r2SCAN+rVV10 predicts that a surface Ga atom (bonded to 3 As, and to N of the adsorbate; 0.1 Å below the adsorbate-free surface's top heavy atom; one of 2 alike) beside the adsorbed product of the step Ti(NMe2)4 → Ti(NMe2)3* + NMe2* on bare GaAs(110) (coverage 0.74 per nm²) (remark: the product may have lower forms) has a smallest bonded Ga–As distance of 2.45 Å, a maximum bond distance r_max(Ga–As) of 2.57 Å and a distance from surface Ga to the bonded N atom of the adsorbate of 1.86 Å.